Computed values

- bare Ge(100), with buckled dimers (p(2×2)), reaction AlMe2* → AlMe* + Me* (further dissociation; following AlMe3 → AlMe2* + Me*; the grafted Al is bonded to two Ge of the surface), 1.28 nm² cell: transition-state theory on HSE06-D3(BJ)//r2SCAN+rVV10 (remark: not checked against measurements) log10 of k in 1/s for the activated step at a temperature of 100 °C 1.4, log10 of k in 1/s for the activated step at a temperature of 200 °C 3.7, log10 of k in 1/s for the activated step at a temperature of 300 °C 5.1, log10 of k in 1/s for the activated step at a temperature of 400 °C 6.2
- (0001) face of beta-Si3N4 bearing 6.0 chlorine atoms and 6.0 NH groups per square nanometer, etch step (*N)SiCl3 + HCl(g) + H2O(g) → *NH + H2O(g) + SiCl4(g) (HCl breaking the last Si-N back bond, with H2O as the proton's relay; once the site has reacted with 2 HCl), 1.50 nm² surface cell: transition-state theory on HSE06-D3(BJ)//r2SCAN+rVV10 with a CCSD(T) cluster correction (remark: r2SCAN+rVV10 missed its lab check on barriers; includes the strain of a crowded layer) decadic logarithm of the barrier-crossing rate constant in s⁻¹ from the adsorbed state at 25 °C -18.4, decadic logarithm of the barrier-crossing rate constant in s⁻¹ from the adsorbed state at 250 °C -6.0, decadic logarithm of the barrier-crossing rate constant in s⁻¹ from the adsorbed state at 600 °C 0.6
- (101) face of α-cristobalite (SiO2) bearing 4.9 single silanols (≡Si–OH) per square nanometre, reaction O-H* + BEt3 → O-BEt2* + C2H6 (first ligand exchange), 1.63 nm² supercell: transition-state theory on r2SCAN+rVV10 (remark: this method missed its lab check on barriers) decadic logarithm of the unimolecular rate constant (s⁻¹) for reaction of the adsorbed complex at 100 °C 0.1, decadic logarithm of the unimolecular rate constant (s⁻¹) for reaction of the adsorbed complex at 200 °C 2.6, decadic logarithm of the unimolecular rate constant (s⁻¹) for reaction of the adsorbed complex at 300 °C 4.3, decadic logarithm of the unimolecular rate constant (s⁻¹) for reaction of the adsorbed complex at 400 °C 5.4
- Si0.5Ge0.5(100)-(2×1) slab with every dimer atom bonded to a single H, etch step (*Ge)SiF3 + HF(g) + H2O(g) → *GeH + H2O(g) + SiF4(g) (HF breaking the last Si-Ge back bond, with H2O as the proton's relay; once the site has reacted with 2 HF), 1.22 nm² cell, Si site starting with 1.58, 1.59 and 1.59 Å bonds to F and one 2.37 Å bond to Ge: transition-state theory on ωB97M-V//r2SCAN+rVV10 (remark: r2SCAN+rVV10 missed its lab check on barriers; a lower path may exist; one random arrangement of the alloy) common logarithm of the elementary-step rate constant in s⁻¹ at 25 °C, referenced to the adsorbed state -10.7, common logarithm of the elementary-step rate constant in s⁻¹ at 250 °C, referenced to the adsorbed state -1.6, common logarithm of the elementary-step rate constant in s⁻¹ at 600 °C, referenced to the adsorbed state 3.2